MoSeS (P$\bar{3}$m1), two-dimensional (2D) nanosheet, 1 layer / DFT-PBE (remark: doubtful) / E$_{vac}$ − E$_{VBM}$: 5.2 eV
GeSiO$_{4}$ (P2$_{1}$/c), (001) facet, 9.3 Å film / PBE0@PBE / E$_{vac}$ − E$_{VBM}$: 8.9 eV
lonsdaleite (C) (P63/mmc), (10-10) surface, 10.8 Å film, hydrogen-capped / HSEsol / E$_{vac}$ − E$_{VBM}$: 3.6 eV
HgS (P63mc), (10-10) surface, 10.8 Å film / revTPSS / E$_{vac}$ − E$_{VBM}$: 5.0 eV [measured: HgS (phase not stated): ionisation energy 5.9 eV (photoelectric threshold)]
InAlPAs (P3m1), (11$\bar{2}$0) facet, 6.1 Å film / WC / E$_{vac}$ − E$_{VBM}$: 5.4 eV
Pb$_{2}$SSe (R$\bar{3}$m), (11$\bar{2}$0) facet, 8.6 Å film / HSE03 / E$_{vac}$ − E$_{VBM}$: 5.1 eV
Mg$_{3}$P$_{2}$ (Pn$\bar{3}$m), (111) facet, 10.4 Å film / PBE+D3 / E$_{vac}$ − E$_{VBM}$: 3.9 eV
BaZrO$_{2}$ (R3m), (11$\bar{2}$0) facet, 5.6 Å film / DFT-PBE / E$_{vac}$ − E$_{VBM}$: 2.1 eV